DFT results

r2SCAN gives Sr2Mg2Ag4AlIn3 (Cm) a mean nearest-neighbour (NN) distance of indium for a coordination number of 10 of 3.126 Å and a mean nearest-neighbour (NN) distance of aluminum for a coordination number of 10 of 3.046 Å.